First-principles data

HfO$_{2}$ (amorphous, 6.7 surface F per nm²), surface Hf atom (bonded to 6 O, and to F of the adsorbate; 3.7 Å below the adsorbate-free surface's top heavy atom) beside intact adsorbed SiF4, surface concentration Γ = 0.84 nm⁻²; r²SCAN on r²SCAN+rVV10 geometries (remark: one small patch, and a learned potential made the glass; the surface is metastable, as it has a lower form; a bond of the surface opens); net Bader charge of the hafnium atom in the ground state 2.64 e; Bader charge on Hf in the core-hole state, including the charge of the hole 2.79 e